DFT results

| Compound | Symmetry | Functional | Remark | CBM effective mass [m_e] |
|---|---|---|---|---|
| In2GaAl2P5 | #119 | r²SCAN | doubtful | 0.33 |